Calculations on Pb₂Mg₂SeSTe₂ (Pm, No. 6) with r²SCAN (remark: doubtful) yield a mean electron effective mass of 0.27 electron masses.